Q: What does r2SCAN+rVV10 give for C16H12F3NO3 (space group P-1)?
A: The average electron effective mass is 19.00 m₀.

Task: estimate the r2SCAN+U result for tetragonal BiCoIrO₆ (space group P4₂nm).
Answer: average electron effective mass 0.28 m₀

Task: estimate the r²SCAN result for NpFe4P12 (space group Im-3).
Answer: average electron effective mass 5.90 m₀

Task: estimate the r2SCAN+rVV10 result for rhombohedral Tl₃Ce₃ZrSe₈ (space group R3̄m).
Answer: average electron effective mass 1.00 m₀